Computed values

Calculations on ordered In0.5Al0.5Se0.5S0.5 (Cm, monoclinic) with HSE06 hybrid DFT (remark: doubtful: it includes the strain energy of another functional's geometry) yield an energy of mixing from InAlS2 and InAlSe2 in the C2/m structure of 4.046 meV/atom.